Calculated properties

orthorhombic Rb<sub>2</sub>RhCo<sub>2</sub>S<sub>4</sub> (Fmmm), (110) facet, film thickness 9.8 Å | HISS | computed band gap 1.71 eV
orthorhombic Rb<sub>8</sub>Na<sub>4</sub>BiAs<sub>3</sub> (Imm2) | hybrid DFT (HSE06) | computed band gap 0.53 eV
orthorhombic TaWMo<sub>2</sub> (Immm) | HSE12s | computed band gap 0.00 eV
tetragonal CaRuRhC<sub>2</sub> (I-4m2), (100) facet, film thickness 3.7 Å | r2SCAN+SOC | computed band gap 0.00 eV
monoclinic Co<sub>2</sub>Ni<sub>8</sub>Zn (C2/m), (100) facet, film thickness 18.2 Å | HISS | computed band gap 0.00 eV
monoclinic Mg<sub>3</sub>Se<sub>2</sub>S (Pm) | AM05 | computed band gap 2.93 eV
Ba2Pb (Pnma), (001) surface, 10.6 Å film | SG4 | computed band gap 0.00 eV
orthorhombic ScCu<sub>2</sub>Si (Cmcm), (001) facet, film thickness 6.3 Å | HISS | computed band gap 0.00 eV
Ga2STe2 (Imm2), (100) surface, 6.2 Å film | DFT (r2SCAN) | computed band gap 1.63 eV
tetragonal SrYGa<sub>4</sub> (I-4m2), (100) facet, film thickness 4.2 Å | r2SCAN+SOC | computed band gap 0.00 eV
orthorhombic NbVMo<sub>2</sub>B<sub>4</sub> (Amm2) | DFT (r2SCAN) | computed band gap 0.00 eV
tetragonal CaCu<sub>4</sub>Zn<sub>4</sub> (I4/m), (100) facet, film thickness 8.2 Å | hybrid DFT (HSE06) | computed band gap 0.00 eV
La5Ag4Zn (P4/mmm) | DFT (r2SCAN) | computed band gap 0.00 eV
V7Co6, (10-11) film, about 8 Å thick, with Ni for the outermost Co | BEEF-vdW | computed band gap 0.00 eV
tetragonal BaBiS<sub>2</sub>F (P4/nmm) | HISS+SOC | computed band gap 0.94 eV
tetragonal MgWRh<sub>2</sub> (P4/mmm), (110) facet, film thickness 8.1 Å | hybrid DFT (HSE06) | computed band gap 0.00 eV
α-Bi<sub>2</sub>O<sub>3</sub> (P2<sub>1</sub>/c) | evGW@r2SCAN | computed band gap 3.21 eV; vs measured: band gap 2.8 eV (α, monoclinic)
BaHfSe3 (Cmcm), (001) surface, 10.4 Å film | optB88-vdW | computed band gap 1.23 eV
monoclinic In<sub>2</sub>V<sub>2</sub>O<sub>7</sub> (C2/m) | DFT (PBEsol) (remark: doubtful: the gap is so narrow that the bands may be crossed or inverted) | computed band gap 0.14 eV
NaCl-type NpN, (001) facet, film thickness 4.8 Å | hybrid DFT (HSE06) | computed band gap 0.00 eV; vs measured: bulk NpN (NaCl type, Fm-3m): band gap 0 eV (metallic, no gap)
triclinic PbSn<sub>2</sub>ZnSe<sub>4</sub> (P1) | DFT (PBEsol) | computed band gap 0.40 eV
TiTaNi2Al2Si2 (Pmm2) | hybrid DFT (HSE06) | computed band gap 0.00 eV
cubic TiNb<sub>3</sub> (Fm-3m), (110) facet, film thickness 18.4 Å | DFT (r2SCAN) | computed band gap 0.00 eV
tetragonal BaZnSe<sub>2</sub> (P4<sub>2</sub>/m), (101) facet, film thickness 12.8 Å | EV93 | computed band gap 2.25 eV